r²SCAN run on In2Ge in P-3m1, trigonal finished: volume = 26 Å3/atom
r²SCAN run on MnCo2Ga5 in R-3m finished: maximum local magnetic moment = 3.42 μB, saturation magnetization = 0.16 T, absolute value of the spin polarization at EF = 28 %, energy of the lowest non-ferromagnetic order relative to the ferromagnetic state = 22 meV per magnetic atom